Task: estimate the r2SCAN-D4//ωB97X-D3(BJ) result for the gas-phase ligand exchange BCl3 + Si2H6 → BHCl2 + SiH3SiH2Cl (remark: not checked against measurements).
Answer: Δ‡H at 298 K (singlet PES, referenced to separated reactants) 91.3 kJ mol⁻¹

Task: estimate the optB88-vdW//PBE0-D3(BJ) result for the gas-phase reaction Hf(N(CH3)2)4 → HfH(N(CH3)2)3 + CH3NCH2 (remark: the same calculation in ωB97M-V missed its lab check on main-group barriers; the saddle lies below the separated products).
Answer: one-step enthalpy of activation, 298 K 161.2 kJ mol⁻¹